DFT results

crystal & theory & remark & reaction energy with each species adsorbed separately [eV] \\
\hline
SiF$_{2}$N(CH$_{3}$)$_{2}$_ads → SiFN(CH$_{3}$)$_{2}$_ads + F_ads step on the Ru/Si-terminated surface of CsCl-type RuSi(110) & optB88-vdW//rev-vdW-DF2 & not checked against measurements & 0.66 \\